Simulation summary

| Crystal | Symmetry | System | Functional | Remark | γ_surf [J/m²] | experimental value |
|---|---|---|---|---|---|---|
| CaYTeSe(11-20) slab | R3m | d_slab = 8.4 Å | r2SCAN+rVV10 | doubtful: it includes the strain energy of another functional's geometry | 1.0 | - |
| Nb6WPt | I4/mmm | (100) surface, 4.6 Å film | PET-OMAD-S (machine-learned potential) | - | 2.3 | - |
| Mg3YCu3 | P63/m | (0001) surface, 8.7 Å film | LDA | doubtful: it includes the strain energy of another functional's geometry | 1.3 | - |
| BaYPd2Ga2(11-20) slab | P-3m1 | d_slab = 4.5 Å | GGA-PBEsol | - | 1.1 | - |
| MgY2HfO6(010) slab | P21/c | d_slab = 5.7 Å | HISS | doubtful: it includes the strain energy of another functional's geometry | 1.5 | - |
| wurtzite CdO(11-20) slab | - | d_slab = 3.6 Å | GGA-PBEsol | - | 0.8 | CdO (Fm-3m): mean surface energy = 0.5 J/m² (rough surface enthalpy from heat of dissolution of powder, heat of solution calorimetry) |
| Mg3Zr4 | P63/m | (0001) surface, 5.0 Å film | EAM (force field) | - | 1.2 | - |
| YSc4N5(100) slab | I4/m | d_slab = 7.2 Å | LDA | doubtful: it includes the strain energy of another functional's geometry | 1.9 | - |
| Mg2Cd3STe4 | Imm2 | (100) surface, 9.0 Å film | HSE | - | 0.3 | - |
| Hf2Rh2In(100) slab | P4/mbm | d_slab = 11.3 Å | HSE | doubtful: it includes the strain energy of another functional's geometry | 1.8 | - |
| Sc3In2Se6(010) slab | C2/m | d_slab = 17.3 Å | GGA-PBEsol | - | 0.8 | - |
| Pb2SnSTe2(11-20) slab | P-3m1 | d_slab = 8.8 Å | LDA | doubtful: it includes the strain energy of another functional's geometry | 0.4 | - |
| PdAgZn2(110) slab | P4/mmm | d_slab = 8.0 Å | vdW-DF2 | doubtful: it includes the strain energy of another functional's geometry | 0.8 | - |
| IrPd2Te6(10-10) slab | P-31m | d_slab = 12.3 Å | GGA-PBEsol | - | 0.7 | - |
| ZrRhGa(10-10) slab | P-62m | d_slab = 18.7 Å | PET-OMat-S (machine-learned potential) | - | 1.7 | - |
| HfAuN(100) slab | Pmmn | d_slab = 9.2 Å | GGA-PBEsol | - | 1.7 | - |